DFT results

Crystal  Space group  System  Theory  Remark  Result
Ge2LaRu2  I4/mmm, no. 139  relaxed using the r2SCAN functional  r2SCAN + Boltzmann transport with a constant mean free path  this method missed its lab check; so anisotropic that a polycrystal's value can lie far from the mean  Hall carrier density at 295 K from the absolute value of the average Hall coefficient 2.31 ×10²² cm⁻³; μ_H/λ at 295 K (mean free path λ in nm) 1.53 cm² V⁻¹ s⁻¹
aqueous conversion of [In(C9H6NO)(H2O)4]²⁺ (octahedral, singlet, ligand bound by 1 phenolic O and 1 ring N) to [In(C9H7NO)(OH)(H2O)4]²⁺ (octahedral, singlet, ligand bound by 1 phenolic O, protonated at ring N)  -  balanced by liquid water; ligand, in any protonation state: 8-hydroxyquinolinate  PBE0-D3(BJ)/SMD//B3LYP-D4 with no outer waters  not checked against measurements; a structure keeps a stray imaginary mode  standard ΔG at 25 °C 32.1 kJ/mol
polar orthorhombic ZrO2 (space group 29) with a cation-site Te fraction of 3.12%  -  σ = 0, single SQS configuration, Zr31TeO64  LDA  not checked against measurements  orientationally averaged ε_∞ 5.59
MgO  Fm-3m  C on O's site, with the pure elements as reservoirs  HSE06  an unsure finite-size correction; not checked against measurements  formation energy in the +6 charge state with the Fermi level at the valence band maximum 1.90 eV
the reaction Ti(CH3CH(CH3)O)4(NH)* + H* → Ti(CH3CH(CH3)O)3(NH)* + CH3CH(CH3)OH* on N/Ti-terminated TiN(100)  -  -  harmonic transition-state theory on RPBE//rev-vdW-DF2  the saddle is only one stage's, and another may be higher; DFT didn't follow the whole path  base-10 logarithm of the per-site forward rate constant in s⁻¹ at 200 °C and unit coverages 7.4; base-10 logarithm of the per-site forward rate constant in s⁻¹ at 300 °C and unit coverages 8.4; base-10 logarithm of the per-site forward rate constant in s⁻¹ at 400 °C and unit coverages 9.1; log10 of the reverse rate constant in s⁻¹ at 300 °C, per site at unit coverages 9.3
a-InGaZnO4 (low density, 4.75 g/cc)  -  O atom (bonded to 1 In, 1 Ga and 1 Zn; 3.13 Å from the defect) at an O vacancy (charge 0; the missing O was bonded to 1 In, 1 Ga and 1 Zn; nearest metals In at 1.6 Å, Ga at 1.7 Å, Zn at 1.8 Å, In at 3.7 Å and Zn at 4.0 Å)  HSE06 on r2SCAN geometries  such values missed their lab check; a learned potential made the glass  ¹⁷O C_Q 4.96 MHz
amorphous Si3N4, surface groups: 4.3 NH2/nm² + 4.3 NH/nm²  -  reaction N-H* + Ru(acac)3 → N-Ru(acac)2* + Hacac (Ru(acac)3 = tris(acetylacetonato)ruthenium) at a full inhibitor layer of acetic acid (bound by AcOH + NH2* → C2H3O2* + NH3; 4.3 per nm²), 1.16 nm² supercell  r2SCAN+rVV10  not checked against measurements; from a constrained structure, not a true saddle; its edge-sharing tetrahedra may be unusually reactive; one patch of a glass that a learned potential made; the slab has a lower form  transition-state level, with the zero of energy at the separated reactants 2.83 eV; shift of the transition-state energy by the inhibitor, inhibited less uninhibited surface, each at its best site 2.38 eV
a 6-atom Al cluster on bare GaAs(110)  -  unreacted with the surface  rev-vdW-DF2  the same calculation in r2SCAN+rVV10 missed its lab check; the flat form isn't level  energy of the heaped or upright form less the flat-lying form 0.52 eV
GeBr2I2⁻(g) → GeBr2I(g) + I⁻(g)  -  -  ωB97M-V//ωB97X-D3(BJ)  not checked against measurements  D(0 K) 1.87 eV
isolated system of one neutral silicon atom and one neutral rubidium atom  -  lowest state identified, atoms colliding head-on, vs. initial relative kinetic energy  scalar-relativistic r2SCAN  not checked against measurements  r_min(E = 1 eV) 2.205 Å; r_min(E = 3 eV) 1.963 Å; r_min(E = 10 eV) 1.637 Å; r_min(E = 30 eV) 1.346 Å; r_min(E = 100 eV) 1.031 Å; r_min(E = 300 eV) 0.744 Å
gas-phase SeBr⁺ production via e⁻ + SeBr(NH2) → SeBr⁺ + NH2 + 2e⁻  -  -  CCSD(T)//ωB97X-D3(BJ)  not checked against measurements  E_th (thermochemical, 0 K) 11.63 eV
AlCu  C2/m, no. 12  Al_Cu defect, Wyckoff multiplicity 4, site symmetry m, lowest such form found, β = 125°  r2SCAN  -  ΔV_rel, 100-site supercell 5.6 Å^3; Q_Bader(Al), antisite 0.82 e
SH group replacing one Se atom in a suspended 1T-PtSe2 monolayer  -  -  HSE06  a hybrid suits the metal reservoir poorly; not checked against measurements  formation energy when neutral (from α-S, H2 gas and solid Se) 0.73 eV
hydroxylated monoclinic HfO2(-111) with 2.3 terminal OH, 2.3 bridging OH and 2.3 H2O per nm², with HF adsorbed  -  coverage 0.76 per nm², reacted: split into F (on Hf) and H (on O), 1 F-H bond opened  rev-vdW-DF2//r2SCAN+rVV10  not checked against measurements; other products may be lower  reactive adsorption energy from the gas (negative if exothermic) -1.57 eV
aqueous oxidation of the Ge-Ge bond of Ge(SiH3)2(OH)-GeH3 (a cluster model of SiGe) by peracetic acid  -  3 additional explicit water molecules, 1 M etchant, single-step oxidation  ωB97M-V/SMD//B3LYP-D4  this method missed its lab check  electronic complexation energy (reactant complex minus separated reactants) -42.6 kJ/mol; ΔE_el(separated reactants → product complex) -419.0 kJ/mol
a-Ga2O3  -  Ga atom (neighbours O at 1.84, 1.87, 1.91, 2.05 and 2.08 Å; nearest metal Ga at 2.97 Å; 3.73 Å from the defect) at an O vacancy (charge +1; the missing O was bonded to 3 Ga; nearest metals Ga at 1.7 Å, Ga at 1.7 Å, Ga at 1.8 Å, Ga at 3.7 Å and Ga at 3.7 Å)  HSE06 on r2SCAN geometries  not checked against measurements; a learned potential made the glass; this method's Ga and In couplings were 30 to 70% too small in two measured radicals; the isotropic part lacks core polarization; this form is never the stable one in HSE06  ⁶⁹Ga Fermi-contact hyperfine constant 39.7 MHz; smallest-magnitude principal value of the ⁶⁹Ga hyperfine tensor 35.7 MHz; intermediate-magnitude principal value of the ⁶⁹Ga hyperfine tensor 35.9 MHz; ⁶⁹Ga hyperfine principal value (largest in magnitude) 47.6 MHz
gaseous Ta(OH)2  -  name: dihydroxotantalum  binary-encounter-Bethe (BEB) theory on Hartree-Fock orbitals with an ωB97M-V threshold  not checked against measurements; Hartree-Fock's electronic state may differ from DFT's; a ground state's spin is unsure  peak total electron-impact ionisation cross-section 8.96 Å²; electron energy at the ionization cross section maximum 74 eV
bilayer of MoSSe (S-Mo-Se from the bottom) on WSe2 in AbA AcA stacking  -  anion positions in capital letters, lowest plane first, strained to remove the lattice mismatch  rev-vdW-DF2  not checked against measurements; sensitive to the choice of valence shells  energy measured from that of the AbA BaB registry 74.67 meV per unit cell; spacing of the atomic planes bounding the van der Waals gap 3.663 Å
CaCo2Si2  I4/mmm, no. 139  -  r2SCAN  not checked against measurements  S_h,closed/S_FS (area ratio, closed hole pockets to total Fermi surface) 53 %; open-sheet share of the Fermi surface area 47 %
CoSi2(111)/3C-SiC(111) coincidence interface (Si/Si termination) containing interstitial N  -  1 solute per 1.10 nm², 9:13 surface unit cell match, twist angle 13.9°, SiC strain 1.5% and 1.5%  RPBE  not checked against measurements; an idealized interface, with no sites tried inside the SiC  most negative segregation energy from an interstitial site in bulk CoSi2 (negative if segregation is favoured) -1.97 eV
SiO2 on the polar faces of 4H-SiC (model 2)  -  C atom (bonded to 3 Si at 1.79 to 1.80 Å; 0.0 Å from the defect's centre; 0.8 Å into the 4H-SiC from the interface at the C face (000-1) of 4H-SiC) at a C dangling bond (backed by three Si) (charge -1; 0.8 Å into the 4H-SiC from the interface at the C face (000-1) of 4H-SiC) in a stack  PBEsol ΔSCF on HSE06 geometries  atoms' shifts narrowly missed their lab check; one small model of the interface  shift in the carbon 1s core-electron binding energy from its mean inside the pristine 4H-SiC -1.81 eV; ΔE_init(C 1s) relative to the mean binding energy inside defect-free 4H-SiC -1.73 eV; final-state shift ΔE_final(C 1s) vs. the mean line inside defect-free 4H-SiC -0.08 eV
amorphous 1:3:2 indium-gallium-zinc oxide  -  metal with a share of the trapped electrons at an O vacancy holding one H (charge -1; with two electrons trapped on metals)  LAK ΔSCF on r2SCAN geometries  not checked against measurements; a learned potential made the glass; without the cell's charged background, about 0.2 eV higher per unit of positive charge; some sites may ionize in a larger cell; some sites aren't minima in HSE06; some sites include a lasting rearrangement of the glass; most sites are probably less stable than at charge +1  Ga 2p XPS binding-energy shift from the element's average in the defect-free film (mean over 14 Ga-occupied sites) -0.60 eV; minimum Ga 2p core-level binding-energy shift over 14 Ga sites (relative to the Ga mean in the defect-free film) -1.36 eV; shift in Ga 2p core-electron binding energy (ΔCEBE) from the Ga average of the film without defects, maximum of 14 gallium sites 0.09 eV
amorphous 1:1:2 indium-gallium-zinc oxide  -  In atom (bonded to 6 O; to 5 O without the defect; 2.55 Å from the defect) at an O vacancy (charge +2; the missing O was bonded to 2 In and 2 Zn; nearest metals Zn at 2.1 Å, In at 2.1 Å, In at 2.5 Å, Zn at 2.7 Å and Zn at 3.3 Å)  LAK on r2SCAN geometries  such values missed their lab check, which had only other elements; a learned potential made the glass  ¹¹⁵In NQCC (C_Q) 220 MHz
wurtzite AlN doped with In (25% of all cation sites), with the dopants filling adjacent c-planes in sequence  -  Al36In12N48 cell at zero stress, most favorable ferroelectric switching path found without constraints in 48 formula units  r2SCAN  not checked against measurements  polarization reversal barrier 91.8 meV per formula unit
gaseous IrH(Me-amd)Cl(CO)2  -  Me-amd: N,N'-dimethylacetamidinate  ωB97X-D3(BJ)  -  dipole moment 3.98 D
thin melt-quenched Ru film on CsCl-structured RuAl(110)  -  layer coverage 32 nm⁻², mean over 2 configurations, surface supercell area 101 Å²  r2SCAN  a learned potential made the layer  d(Al–Ru), mean over bonds between added atoms and substrate 2.81 Å; average bond distance from added ruthenium atoms to neighbouring substrate ruthenium atoms 2.82 Å
perovskite-type CaTiO3 with 1 Mg on the Ti sublattice and 1 vacancy on the O sublattice per 8 formula units  -  stress-free P1 cell, most stable ordering found, pseudocubic frame with a ≤ b ≤ c  r2SCAN+rVV10  this method missed its lab check; the cell is polar, so this may be a frozen ferroelectric's response  ω_soft (E ∥ a) 98 cm-1; frequency of the soft mode polarized along b 54 cm-1; soft-mode frequency ω_s in the c direction 91 cm-1; soft-mode dielectric strength normalised to the sum over all polar phonons (E ∥ a) 0.36; relative weight of the soft mode in the phonon part of the permittivity (E ∥ b) 0.33; soft-mode fraction of the ionic dielectric constant along c 0.12
4H-CSi  P63mc, no. 186  F_C-Vac_C complex, 4H polytype, charge 0, spin 1/2, on the quasi-cubic site of C and the quasi-cubic site of C, about C1 symmetry, nucleus: Si with 3 C at 1.83 to 1.86 Å, with the most spin  HSE06  the isotropic part lacks core polarization  ²⁹Si a_iso -312 MHz; ²⁹Si anisotropic hyperfine parameter b (with A∥ = a + 2b) -61.1 MHz
W on In's site with added H near the interface of amorphous HfO2 on amorphous In3GaZn2O8  -  3.0 Å into the amorphous In3GaZn2O8 from interface 1  TASK  one site in one model; a metastable level in HSE06; the glass itself may hold the carrier; the passivant doesn't stay bonded at the defect; the same calculation in HSE06 missed its lab check  (+3/+2) charge transition level above the VBM of amorphous In3GaZn2O8 1.73 eV
alpha-Al2O3  R-3c, no. 167  Ta_Al defect  HSE06  -  zero-phonon line (ZPL) for hole capture at q = +1 4.41 eV; relaxation energy E_rel (hole capture, initial charge +1) 1.16 eV; mean phonon energy of the q → q + 1 hole-capture transition with q = +1 93 meV; lower-bound Huang-Rhys factor for capture of a hole by the defect with charge +1 12.4; classical energy barrier for hole capture by multiphonon emission at charge +1 2.30 eV; peak photon energy emitted if hole capture by the +1 charge state is radiative 3.26 eV
near-interface V_O, SiO2 on the polar faces of GaN  -  N-face (000-1) GaN/a-SiO2 interface 2, site 5.9 Å into the SiO2, bonded to 2 Si, E_F = E_VBM of GaN, μ from O2 molecules  r2SCAN  one site in one model; includes a wider rearrangement of the stack; not converged with the cell's size; not checked against measurements  E_f (q = +2) 2.60 eV; E_f (q = +1) 4.58 eV
an isolated pair of neutral Lu and Pt atoms  -  lowest electronic state found, spin-unrestricted  scalar-relativistic r2SCAN  -  net number of unpaired electrons at 0.45 Å 1; net number of unpaired electrons at 0.5 Å 1; net number of unpaired electrons at 0.7 Å 3; net number of unpaired electrons at 0.8 Å 3; net number of unpaired electrons at 0.9 Å 3; net number of unpaired electrons at 1 Å 1